Calculated properties

Task: estimate the LC-ωPBE-D3(BJ)/SMD//B3LYP-D4 result for the GeH(SiH$_{3}$)(OH)-SiH$_{3}$ + HO$_{2}$⁻ reaction in aqueous solution (Ge–Si bond oxidation, SiGe cluster model) (3 further explicit waters, etchant at 1 mol/L, an alternative to the lowest path found, multistep oxidation) (remark: this method missed its lab check; the vibrations don't confirm a saddle; ωB97M-V's barriers for Ge and SiGe are far above those from measured etch rates).
Answer: Gibbs free energy barrier at 25 °C (largest rise from the reactants or any preceding minimum) 67.7 kJ mol⁻¹

Q: What does r2SCAN-D4/SMD//B3LYP-D4 give for the aqueous cleavage of the Ti-N bond of Ti(OH)3-NHTi(OH)3 (a cluster model of the oxidised surface of a nitride of Ti) by HF2⁻ with NH4⁺ (3 further explicit waters, etchant at 1 mol/L, its parts already together, a path on which the metal first binds the new group) (remark: this method missed its lab check; the metal has fewer neighbors than in many solids, so may react far more easily than its film; the metal may hold too few waters; ωB97M-V's barriers on metals are below measured ones; forms with a further bridge, which can be much lower, were left out)?
A: The Gibbs free energy barrier at 25 °C (largest rise from the reactants or any preceding minimum) is 23.3 kJ mol⁻¹ and the log10 of the reaction rate per bond in 1/s from the Eyring equation at 25 °C with the preassociated etchant complex at 1 M is 8.7.

Task: estimate the PBE0-D3(BJ)/SMD//B3LYP-D4 result for the breaking of the Ge-Si bond in a cluster model of SiGe, Ge(OH)$_{2}$F-SiH$_{3}$, on reaction with F⁻ in the aqueous phase (3 further explicit waters, etchant at 1 mol/L, associative path) (remark: this method missed its lab check; B3LYP-D4 and ωB97M-V disagree, so the saddle may be misplaced; ωB97M-V's barriers for Ge and SiGe are far above those from measured etch rates).
Answer: Gibbs free energy barrier at 25 °C (largest rise from the reactants or any preceding minimum) 151.4 kJ mol⁻¹ and common logarithm of the transition-state theory (TST) rate per bond per second in 1 molar etchant at 25 °C -13.7

Task: estimate the ωB97M-V/C-PCM//B3LYP-D4 result for the aqueous oxidation of the Si-Si bond of Si(SiH3)(OH)2-SiH3 (a cluster model of silicon) by peracetic acid with HF (3 further explicit waters, etchant at 1 mol/L, its parts already together, multistep oxidation) (remark: this method missed its lab check).
Answer: Gibbs free energy barrier at 25 °C (largest rise from the reactants or any preceding minimum) 83.3 kJ mol⁻¹ and log10 of the reaction rate per bond in 1/s from the Eyring equation at 25 °C with the preassociated etchant complex at 1 M -1.8

Q: What does ωB97M-V/C-PCM//B3LYP-D4 give for the aqueous cleavage of the Si-N bond of Si(NH2)2(OH)-N(SiH3)2 (a cluster model of silicon nitride) by water (helped by H3PO4) (3 further explicit waters, etchant at 1 mol/L, an alternative to the lowest path found, associative path) (remark: this method missed its lab check; ωB97M-V's Si-N barriers are far below those from measured etch rates)?
A: The Gibbs free energy barrier at 25 °C (largest rise from the reactants or any preceding minimum) is 90.5 kJ mol⁻¹.

Q: What does PBE0-D3(BJ)/SMD//B3LYP-D4 give for the cleavage of the Si–O bond by HF in water for the Si(OH)$_{3}$-OSiH$_{3}$ cluster model of SiO$_{2}$ (no further explicit waters, etchant at 1 mol/L, an alternative to the lowest path found, associative path) (remark: this method missed its lab check)?
A: The Gibbs free energy barrier at 25 °C (largest rise from the reactants or any preceding minimum) is 97.9 kJ mol⁻¹.

Q: What does LC-ωPBE-D3(BJ)/SMD//B3LYP-D4 give for the aqueous reaction in which H$_{2}$O$_{2}$ oxidizes SiH$_{2}$F-H at its Si–H bond (3 further explicit waters, etchant at 1 mol/L, an alternative to the lowest path found, multistep oxidation) (remark: this method missed its lab check; rough, as a constrained structure stands in for a saddle)?
A: The Gibbs free energy barrier at 25 °C (largest rise from the reactants or any preceding minimum) is 121.8 kJ mol⁻¹.

Q: What does ωB97M-V/C-PCM//B3LYP-D4 give for the aqueous cleavage of the Ge-O bond of GeCl2(OH)-OGeH3 (a cluster model of GeO2) by HF2⁻ (3 further explicit waters, etchant at 1 mol/L, a second alternative to the lowest path found, associative path) (remark: this method missed its lab check)?
A: The Gibbs free energy barrier at 25 °C (largest rise from the reactants or any preceding minimum) is 31.0 kJ mol⁻¹.

Q: What does ωB97M-V/C-PCM//B3LYP-D4 give for the breaking of the Sn-O bond in a cluster model of SnO$_{2}$, Sn(OH)$_{3}$-OSn(OH)$_{3}$, on reaction with F⁻ in the aqueous phase (3 further explicit waters, etchant at 1 mol/L, a second alternative to the lowest path found, a path on which the metal first binds the new group) (remark: this method missed its lab check; the metal has fewer neighbors than in many solids, so may react far more easily than its film; the metal may hold too few waters; ωB97M-V's barriers on metals are below measured ones; forms with a further bridge, which can be much lower, were left out)?
A: The Gibbs free energy barrier at 25 °C (largest rise from the reactants or any preceding minimum) is 64.8 kJ mol⁻¹.

Task: estimate the ωB97M-V/SMD//B3LYP-D4 result for the aqueous cleavage of the In-P bond of InCl2(H2O)-PH2 (a cluster model of InP) by H3PO4 (3 further explicit waters, etchant at 1 mol/L, a path on which the metal first binds the new group) (remark: this method missed its lab check; the metal has fewer neighbors than in many solids, so may react far more easily than its film; the metal may hold too few waters; ωB97M-V's barriers on metals are below measured ones).
Answer: Gibbs free energy barrier at 25 °C (largest rise from the reactants or any preceding minimum) 59.9 kJ mol⁻¹ and common logarithm of the transition-state theory (TST) rate per bond per second in 1 molar etchant at 25 °C 2.3

Task: estimate the ωB97M-V/C-PCM//B3LYP-D4 result for the aqueous cleavage of the Ge-Si bond of Ge(SiH3)(OH)2-SiH3 (a cluster model of SiGe) by F⁻ (6 further explicit waters, etchant at 1 mol/L, direct path with no adduct) (remark: this method missed its lab check; ωB97M-V's barriers for Ge and SiGe are far above those from measured etch rates).
Answer: Gibbs free energy barrier at 25 °C (largest rise from the reactants or any preceding minimum) 117.0 kJ mol⁻¹ and common logarithm of the transition-state theory (TST) rate per bond per second in 1 molar etchant at 25 °C -7.7

Q: What does r2SCAN-D4/SMD//B3LYP-D4 give for the aqueous cleavage of the Ge-Ge bond of Ge(GeH3)(OH)2-GeH3 (a cluster model of germanium) by two HF (3 further explicit waters, etchant at 1 mol/L, its parts already together, associative path) (remark: this method missed its lab check; a lower path may exist; ωB97M-V's barriers for Ge and SiGe are far above those from measured etch rates)?
A: The Gibbs free energy barrier at 25 °C (largest rise from the reactants or any preceding minimum) is 135.2 kJ mol⁻¹ and the log10 of the reaction rate per bond in 1/s from the Eyring equation at 25 °C with the preassociated etchant complex at 1 M is -10.9.

Q: What does LC-ωPBE-D3(BJ)/SMD//B3LYP-D4 give for the hydrolytic scission of the Si–N linkage of SiF$_{3}$-N(SiH$_{3}$)$_{2}$, a molecular model of silicon nitride, facilitated by 1,2-diaminoethane in aqueous medium (3 further explicit waters, etchant at 1 mol/L, associative path) (remark: this method missed its lab check; ωB97M-V's Si-N barriers are far below those from measured etch rates)?
A: The Gibbs free energy barrier at 25 °C (largest rise from the reactants or any preceding minimum) is 40.4 kJ mol⁻¹ and the common logarithm of the transition-state theory (TST) rate per bond per second in 1 molar etchant at 25 °C is 5.7.

Task: estimate the LC-ωPBE-D3(BJ)/SMD//B3LYP-D4 result for W-O scission by HOAc (aqueous, WO$_{3}$ modeled as the cluster WO$_{2}$(OH)-OWO$_{2}$OH) (3 further explicit waters, etchant at 1 mol/L, a path on which the metal first binds the new group) (remark: this method missed its lab check; rough, as its top isn't a saddle; the metal has fewer neighbors than in many solids, so may react far more easily than its film; the metal may hold too few waters; ωB97M-V's barriers on metals are below measured ones; forms with a further bridge, which can be much lower, were left out).
Answer: Gibbs free energy barrier at 25 °C (largest rise from the reactants or any preceding minimum) 52.7 kJ mol⁻¹ and common logarithm of the transition-state theory (TST) rate per bond per second in 1 molar etchant at 25 °C 3.6

Q: What does LC-ωPBE-D3(BJ)/SMD//B3LYP-D4 give for Si–N bond cleavage by aqueous HF$_{2}$⁻ in the silicon nitride cluster model Si(NH$_{2}$)$_{2}$F-NH$_{2}$ (3 further explicit waters, etchant at 1 mol/L, an alternative to the lowest path found, associative path) (remark: this method missed its lab check; ωB97M-V's Si-N barriers are far below those from measured etch rates)?
A: The Gibbs free energy barrier at 25 °C (largest rise from the reactants or any preceding minimum) is 43.8 kJ mol⁻¹.

Q: What does r2SCAN-D4/SMD//B3LYP-D4 give for the aqueous cleavage of the Si-H bond of Si(OH)2F-H by F⁻ (3 further explicit waters, etchant at 1 mol/L, associative path) (remark: this method missed its lab check)?
A: The Gibbs free energy barrier at 25 °C (largest rise from the reactants or any preceding minimum) is 60.1 kJ mol⁻¹ and the common logarithm of the transition-state theory (TST) rate per bond per second in 1 molar etchant at 25 °C is 2.3.

Task: estimate the ωB97M-V/SMD//B3LYP-D4 result for HF$_{2}$⁻-mediated cleavage of the Ge-O bond of GeH$_{3}$-OH in water (3 further explicit waters, etchant at 1 mol/L, an alternative to the lowest path found, associative path) (remark: this method missed its lab check; rough, as a constrained structure stands in for a saddle).
Answer: Gibbs free energy barrier at 25 °C (largest rise from the reactants or any preceding minimum) 59.5 kJ mol⁻¹

Task: estimate the ωB97M-V/SMD//B3LYP-D4 result for the aqueous cleavage of the Si-O bond of SiF3-OSi(OH)3 (a cluster model of SiO2) by water (helped by NH3) (3 further explicit waters, etchant at 1 mol/L, an alternative to the lowest path found, associative path) (remark: this method missed its lab check).
Answer: Gibbs free energy barrier at 25 °C (largest rise from the reactants or any preceding minimum) 70.3 kJ mol⁻¹

Task: estimate the LC-ωPBE-D3(BJ)/SMD//B3LYP-D4 result for the cleavage of the Si–O bond by H$_{2}$SO$_{4}$ in water for the Si(OH)F$_{2}$-OSiH$_{3}$ cluster model of SiO$_{2}$ (3 further explicit waters, etchant at 1 mol/L, its parts already together, associative path) (remark: this method missed its lab check).
Answer: Gibbs free energy barrier at 25 °C (largest rise from the reactants or any preceding minimum) 75.2 kJ mol⁻¹ and log10 of the reaction rate per bond in 1/s from the Eyring equation at 25 °C with the preassociated etchant complex at 1 M -0.4

Q: What does LC-ωPBE-D3(BJ)/SMD//B3LYP-D4 give for the aqueous cleavage of the Si-O bond of SiH2(OH)-OSiH3 (a cluster model of hydrogen silsesquioxane) by water (helped by H3PO4) (3 further explicit waters, etchant at 1 mol/L, an alternative to the lowest path found, direct path with no adduct) (remark: this method missed its lab check)?
A: The Gibbs free energy barrier at 25 °C (largest rise from the reactants or any preceding minimum) is 76.0 kJ mol⁻¹.

Q: What does ωB97M-V/SMD//B3LYP-D4 give for the aqueous cleavage of the Si-H bond of Si-H at a corner of a ten-atom cage cut from silicon and capped with H, as on a (111) face (a cluster model of silicon) by F⁻ (3 further explicit waters, etchant at 1 mol/L, an alternative to the lowest path found, associative path) (remark: this method missed its lab check)?
A: The Gibbs free energy barrier at 25 °C (largest rise from the reactants or any preceding minimum) is 153.1 kJ mol⁻¹.

Q: What does DLPNO-CCSD(T)/CBS//B3LYP-D4 plus ωB97M-V/SMD solvation give for the aqueous cleavage of the Si-Cl bond of SiCl2(OH)-Cl by water (helped by HF) (3 further explicit waters, etchant at 1 mol/L, associative path) (remark: this method missed its lab check)?
A: The Gibbs energy of activation at 25 °C taken as the largest increase from the reactants or any preceding minimum on or off the reaction path is 57.8 kJ mol⁻¹ and the common logarithm of the transition-state theory (TST) rate per bond per second in 1 molar etchant at 25 °C is 2.7.

Task: estimate the ωB97M-V/SMD//B3LYP-D4 result for the reaction of H$_{3}$O⁺(aq) with the SiCN model cluster Si(NH$_{2}$)$_{3}$-N(CH$_{3}$)SiH$_{3}$ that hydrolyzes the Si–N bond (3 further explicit waters, etchant at 1 mol/L, associative path) (remark: this method missed its lab check; probably overstates the barrier, as another protonated group would leave first; ωB97M-V's Si-N barriers are far below those from measured etch rates).
Answer: Gibbs free energy barrier at 25 °C (largest rise from the reactants or any preceding minimum) 69.6 kJ mol⁻¹ and common logarithm of the transition-state theory (TST) rate per bond per second in 1 molar etchant at 25 °C 0.6

Q: What does ωB97M-V/SMD//B3LYP-D4 give for the aqueous cleavage of the Sn-O bond of Sn(OH)3-OZn(OH)(H2O)2 (a cluster model of an oxide of In, Ga, Zn or Sn, such as IGZO or ITO) by HF with H3O⁺ (3 further explicit waters, etchant at 1 mol/L, its parts already together, a path on which the metal first binds the new group) (remark: this method missed its lab check; the metal has fewer neighbors than in many solids, so may react far more easily than its film; the metal may hold too few waters; ωB97M-V's barriers on metals are below measured ones; forms with a further bridge, which can be much lower, were left out)?
A: The Gibbs free energy barrier at 25 °C (largest rise from the reactants or any preceding minimum) is 40.1 kJ mol⁻¹ and the log10 of the reaction rate per bond in 1/s from the Eyring equation at 25 °C with the preassociated etchant complex at 1 M is 5.8.